An O atom (bonded to 3 In; 2.90 Å from the defect) at interstitial H (charge -1; as H on metal; nearest metals In at 1.9 Å, In at 2.3 Å, Ga at 3.2 Å, In at 3.2 Å and In at 3.3 Å) in low-density amorphous InGaZnO4 (5.53 g/cm³) was studied in LAK on r²SCAN geometries (remark: such values missed their lab check; a learned potential made the glass; usually not the lowest form at this charge), where its ¹⁷O NMR quadrupolar coupling parameter C_Q equals 4.87 MHz.